DFT results

Task: estimate the LAK on r2SCAN geometries result for an O atom (bonded to 2 In and 1 Ga; 3.06 Å from the defect) at interstitial H (charge -1; as H on metal; nearest metals Ga at 1.5 Å, Ga at 2.2 Å, Ga at 2.8 Å, Ga at 3.1 Å and Ga at 3.7 Å) in amorphous In-Ga oxide (In:Ga = 1:2) (remark: such values missed their lab check; a learned potential made the glass; usually not the lowest form at this charge; includes a lasting rearrangement of the glass).
Answer: ¹⁷O quadrupolar coupling constant C_Q 4.95 MHz

Task: estimate the LAK on r2SCAN geometries result for Si (Fd-3m) with Ga on 0.463% of the Si sites (2.3×10²⁰ cm⁻³) (periodic array of neutral dopants, at the undoped r2SCAN lattice, no spin-orbit coupling) (remark: not checked against measurements).
Answer: number of free holes per dopant atom 1

Task: estimate the rev-vdW-DF2//r2SCAN+rVV10 result for the removal of one surface atom as SF4(g) on monolayer MoS2 + 11.5 F/nm² adsorbed (1.40 nm² cell) (remark: not checked against measurements; a rebuilt layer, which a real surface needn't reach; an upper bound; its electronic state is in doubt).
Answer: lowest-energy removal cost among the sites examined, any ligands taken off the surface 10.16 eV

Q: What does transition-state theory on r2SCAN+rVV10 give for MoO2Cl2 adsorbed on a full inhibitor layer of pyridine (bound by pyridine → pyridine*; 2.5 per nm²) on clean Ru(0001) (1.57 nm² cell) (remark: not checked against measurements; the inhibitors move aside, over an unknown barrier; with estimated vibrations)?
A: The Arrhenius Ea for molecular desorption at 400 °C is 2.32 eV, the log10 of the prefactor of molecular desorption in s⁻¹ at 400 °C is 17.4, the log10 of the rate coefficient for molecular desorption in s⁻¹ at 250 °C is -5.0, the log10 of the rate coefficient for molecular desorption in s⁻¹ at 400 °C is 0.0 and the log10 of the rate coefficient for molecular desorption in s⁻¹ at 550 °C is 3.2.

Q: What does BEEF-vdW on rev-vdW-DF2 geometries give for an ordered monolayer of the thiol C12H23F3S (R-SH → RS* + H*, R = 12,12,12-trifluorododecyl, H* on a surface anion) on bare m-HfO2(-111) surface (2.29 molecules per nm², 1 per cell) (remark: not checked against measurements)?
A: The monolayer formation energy per molecule from the uncoated substrate and the vapor (negative values favorable) is -1.97 eV.

Task: estimate the r2SCAN result for an O atom (bonded to 3 Ga; 3.39 Å from the defect) (the higher in coupling of 2 such) at an O vacancy (charge +2; the missing O was bonded to 2 Ga and 1 Zn; nearest metals Ga at 2.0 Å, Zn at 2.4 Å, Ga at 2.9 Å, Ga at 3.0 Å and Ga at 3.1 Å) in amorphous ternary oxide containing gallium and zinc in a mole ratio of 5 to 1 (remark: such values missed their lab check; a learned potential made the glass; includes a lasting rearrangement of the glass).
Answer: ¹⁷O quadrupolar coupling constant C_Q 5.99 MHz and η (EFG) 0.34

Q: What does HSE06 give for Pt on Ga's site in InGaZnO4 (space group P2/m) (with its cations ordered, in its lowest form at each charge) (remark: the supercell may bias an open shell's anisotropy; not checked against measurements)?
A: The (0/-1) charge transition level above the VBM at -1.5% hydrostatic volume change is 2.466 eV, the (0/-1) charge transition level above the VBM at +1.5% hydrostatic volume change is 2.418 eV, the Fermi level above EV at which the stable charge state changes between 0 and -1, with -2% biaxial strain in the (001) plane is 2.630 eV, the Fermi level above EV at which the stable charge state changes between 0 and -1, with +2% biaxial strain in the (001) plane is 2.250 eV, the thermodynamic transition level ε(0/-1) relative to the valence band maximum, uniaxial stress along [100] giving -1% strain is 2.465 eV and the thermodynamic transition level ε(0/-1) relative to the valence band maximum, uniaxial stress along [100] giving +1% strain is 2.423 eV.

Task: estimate the RPBE//rev-vdW-DF2 result for splitting of chemisorbed CH3O into adsorbed HCHO and a hydrogen adatom on Si-terminated CoSi2(111) (remark: not checked against measurements).
Answer: energy change of the surface reaction, each species adsorbed on its own 0.66 eV

Q: What does DD-r2SCAN give for Zn on Cu's site in Cu2O (space group Pn-3m) (in its lowest form at each charge) (remark: not checked against measurements)?
A: The relaxation volume ΔV_rel of the +1 charge state, Fermi energy at the valence band edge is 2.7 Å³, the relaxation volume ΔV_rel of the +1 charge state, Fermi energy at the conduction band edge is 6.0 Å³, the change in formation energy per unit tensile biaxial strain in the (001) plane for charge state +1 with the Fermi level at the valence band maximum is -5 meV/%, the strain sensitivity of the defect formation energy under [110] uniaxial tensile stress, signed minimum over orientations (q = +1, Fermi level at VBM) is -8 meV/% and the maximum strain derivative of the defect formation energy over orientations, uniaxial tension along [110], charge state +1, Fermi level at the VBM is 5 meV/%.

Task: estimate the r2SCAN+rVV10 result for an isolated Ru adatom at the B-type step (triangular microfacet) on Ni(111) (remark: this method missed its lab check on barriers; the adatom is metastable, as it's lower once it enters or rearranges the surface).
Answer: Ea for hopping on the upper terrace 0.109 eV, diffusion barrier for hopping along the lower step edge 0.486 eV, step-descent barrier by hopping, from the upper step edge 0.735 eV, step-edge (Ehrlich–Schwoebel) barrier for interlayer hopping, descent saddle minus terrace saddle 0.814 eV, descent saddle-point energy for the exchange mechanism, relative to the upper-edge adsorption site 0.012 eV and saddle-point energy for step descent by exchange relative to the terrace-diffusion saddle point 0.092 eV

Task: estimate the rev-vdW-DF2 result for the reaction Rh(CH2CCH2)(CO)2* → Rh(CO)2* + CH2CCH2* on Si-terminated MnP-type RhSi(011) (axes b < a < c) (remark: this method missed its lab check).
Answer: forward activation barrier from the adsorbed reactant 0.98 eV

Task: estimate the r2SCAN result for Ir (space group Fm-3m, no. 225) (in biaxial tension in (110), equal strains in the plane, free along its normal) (remark: past the first instability in r2SCAN).
Answer: strain energy at 8% biaxial strain 363.3 meV per atom, strain energy at 10% biaxial strain 531.5 meV per atom, strain energy at 12% biaxial strain 715.4 meV per atom, strain energy at 14% biaxial strain 908.2 meV per atom, strain energy at 16% biaxial strain 1102.3 meV per atom and strain energy at 18% biaxial strain 1291.9 meV per atom